Simulation summary

Al (space group Fm-3m), randomly placed Cu atoms on Al sites, 5.8 per 100 lattice sites
functional: PBEsol
RMS atomic displacement from lattice sites: 0.05 Å
maximum principal strain across cells, referenced to the volume-matched perfect crystal, with an uncertainty of up to 2 percentage points: 0.5 %